Simulation summary

1. hydroxylated monoclinic HfO2(001), with 7.6 bridging OH per nm², surface O atom (bonded to 2 Hf; accepting an H bond from N; 0.8 Å below the adsorbate-free surface's top heavy atom) beside reacted Sn(NMe2)4 (turned into C8H25N4Sn (with H from the slab, on Hf and O)), coverage 0.95 per nm²: r2SCAN ΔSCF on r2SCAN+rVV10 geometries (remark: its lab check passed, but had no case like this; other products may be lower) O 1s core ionization energy (relative to the vacuum level of the surface with no adsorbate, calibrated using one experimental peak) 534.48 eV, O 1s BE shift from the substrate signal -0.82 eV, initial-state component of the O 1s binding energy shift with respect to the substrate line -0.81 eV, O 1s XPS shift due to final-state effects, measured from the substrate's own peak -0.01 eV
2. hydroxylated wurtzite ZnO(0001) (5.6 bridging OH/nm²), surface O atom (bonded to H and Zn, and to Al of the adsorbate; donating an H bond to O; 0.7 Å above the adsorbate-free surface's top heavy atom) beside reacted AlMe3 (split into C2H6Al (on O) and CH3 (on Zn)), coverage 0.92 per nm²: r2SCAN ΔSCF on r2SCAN+rVV10 geometries (remark: its lab check passed, but had no case like this; the slab has an unscreened polarization field; the slab's own field lowers the top's lines by roughly 0.2 eV against the substrate's; other products may be lower) O 1s core ionization energy (relative to the vacuum level of the surface with no adsorbate, calibrated using one experimental peak) 534.52 eV, O 1s BE shift from the substrate signal 1.25 eV, initial-state component of the O 1s binding energy shift with respect to the substrate line -0.14 eV
3. (101) surface of α-cristobalite SiO2 with OCH3 at a coverage of 4.9 nm⁻², surface O atom (bonded to Si, and to Al of the adsorbate; 1.3 Å below the adsorbate-free surface's top heavy atom) beside reacted AlMe3 (split into C2H6Al (on O) and C2H6 (with CH3 from the slab, with no bond to the surface)), coverage 0.61 per nm²: r2SCAN ΔSCF on r2SCAN+rVV10 geometries (remark: its lab check passed, but had no case like this; other products may be lower) O 1s core ionization energy (relative to the vacuum level of the surface with no adsorbate, calibrated using one experimental peak) 535.47 eV, O 1s BE shift from the substrate signal -1.38 eV, initial-state component of the O 1s binding energy shift with respect to the substrate line -1.26 eV, O 1s XPS shift due to final-state effects, measured from the substrate's own peak -0.12 eV